DFT results

Y3Ir2PdIn2Sn [Amm2] was studied in r2SCAN meta-GGA, where its absorption cross section per unit volume of a small sphere in water from 400 to 700 nm equals 16 μm²/μm³ and its absorption cross section per unit volume of a small sphere in water from 700 to 1350 nm equals 6.1 μm²/μm³.